{"compound": "(100) Fe3C-type Pt₃Si surface", "system": "11.0 Å thick", "method": "HSEsol", "density of states within about 0.2 eV of the Fermi level [states/eV per atom]": 0.270}